Simulation summary

compound & system & method & remark & energy cost of releasing the product molecule from the surface into the gas phase [eV] \\
\hline
H-terminated Si(100)-(2×1) with one H per dimer atom & reaction Si-H* + Sn(iPr)(NMe2)3 → Si-Sn(iPr)(NMe2)2* + HNMe2 (ligand exchange on a hydrogen-ended surface), 1.18 nm² cell & rev-vdW-DF2//r2SCAN+rVV10 & not checked against measurements; includes a rearrangement after desorption & -0.27 \\